Pt on Ta's site in amorphous Ta75Si25, mean over sites
functional: PBEsol on r2SCAN geometries
remark: not checked against measurements; a learned potential made the glass; sites were chosen for an easy hop of the host's atom
E_bind to an adjacent Ta vacancy (> 0 for attraction): 0.14 eV
barrier to jump into a neighbouring Ta vacancy: 0.89 eV
E_a(vacancy hop) − E_a(Ta self-hop), from barrier difference minus vacancy binding: 0.36 eV

hafnon (hafnium silicate), Al_Si–N_O complex, charge +3, spin 1/2, about C1 symmetry, nucleus: N with 1 O at 1.16 Å, part of the defect and with the most spin
functional: HSE06 hybrid DFT
local p-channel spin population (PAW-sphere projection): 0.499 electrons

beta-silicon nitride, P_Si–O_i complex, total spin moment of 1 μB in the 0 charge state and 0 μB in the -1 charge state
functional: DD-r2SCAN
remark: it has rearranged away from the named sites; such values missed their lab check
0 K emission peak width (FWHM) for capture of a CBM electron by the 0 charge state: 0.69 eV
luminescence band width at 0 K for capture of a hole by the defect with charge -1: 0.66 eV

α-cristobalite SiO2(101) at a single-silanol coverage of 4.9 groups/nm², etch step (*CH2)Si(CH3)3 + HF(g) → *CH3 + SiF(CH3)3(g) (HF breaking the last Si-C back bond), simulation box with 1.63 nm² in-plane area
functional: HSE06-D3(BJ)//r2SCAN+rVV10 with a CCSD(T) cluster correction
remark: r2SCAN+rVV10 missed its lab check on barriers
barrier height ΔE‡ above the adsorbed pre-reaction complex: 1.67 eV
E(TS) − E(separated reactants): 1.06 eV
energy barrier for the back reaction from the adsorbed product complex: 2.88 eV

C (carbon) (Fd-3m), Al_C–C_i complex, charge -2, spin 1/2, about Cs symmetry, nucleus: C with 3 C at 1.32 to 1.44 Å and 1 Al at 2.04 Å, part of the defect, 1.32 Å from the atom with the most spin
functional: r2SCAN on HSE06 geometries
remark: in a test radical the isotropic part was over 25% off the all-electron value
carbon-13 contact hyperfine coupling: -24.5 MHz
anisotropic ¹³C HFC A_aniso (A∥ = A_iso + 2A_aniso): -1.90 MHz

S diffusion along the Σ27 (115)[1-10] symmetric tilt grain boundary in fcc Cu
functional: r2SCAN meta-GGA
remark: this method missed its lab check
energy of the segregated solute minus that at its most stable site in bulk Cu: -0.34 eV

third intermediate in the aqueous cleavage of the Si-P bond of SiF3-PH2 (a cluster model of phosphorus-doped silicon) by water, 3 further explicit waters, in pure water, associative path; at this point: adduct
functional: B3LYP-D4/C-PCM
r(Si–P_leaving): 2.356 Å
Si–O distance to the incoming group: 1.637 Å
angle subtended at the central atom by the added group and the leaving group: 119 deg

Ar at the Σ9 (221)[1-10] symmetric tilt grain boundary in bcc Mo, one solute atom per 0.89 nm²
functional: DFT (PBEsol)
remark: only its sign in r2SCAN was checked against measurements
solute-induced change in the work of separation per solute atom in the Rice-Wang model, lowest-energy site on either fracture surface (negative = embrittling): -5.62 eV

rutile tin dioxide, In_Sn–Nb_Sn complex, energetically preferred configuration in each charge state
functional: HSE06 hybrid DFT
remark: the supercell may bias an open shell's anisotropy; not checked against measurements
strain derivative of the defect formation energy, dE_f/dε, for biaxial tension in the (001) plane, q = +1, E_F at the VBM: -52 meV/%
linear coefficient of E_f(ε) for uniaxial stress in the [100] direction, ε > 0 in tension, charge state +1, ε_F at the VBM: -11 meV/%

2H-phase WS2 (P63/mmc) with 4.17% Mo-for-W substitution (dopant concentration 7.7×10²⁰ cm⁻³), bulk layered material, ordered neutral dopants, lattice constants fixed at pristine r2SCAN+rVV10 values, SOC neglected
functional: LAK on r2SCAN+rVV10 geometries
remark: not checked against measurements
undoped-host energy of the conduction valley 0.25 of the way from K toward H, measured from the CBM: 0.163 eV
change in the conduction valley energy at 0.25 of the K→H path relative to the band edge due to doping: 0.010 eV

NbC (niobium carbide) (Fm-3m), B trapped at a vacancy of Nb, B at a site neighboring 3 C
functional: r2SCAN meta-GGA
minimum B-C distance: 1.62 Å
distance from B to the nearest ideal Nb lattice site (vacant): 1.06 Å

the first transition state in the aqueous cleavage of the Si-N bond of Si(NH2)2F-NHSiH3 (a cluster model of silicon nitride) by HF2⁻ with NH4⁺, 3 further explicit waters, etchant at 1 mol/L, its parts already together, associative path; at this point: Si-F forms
functional: B3LYP-D4/C-PCM
magnitude of the unstable-mode frequency: 114 cm⁻¹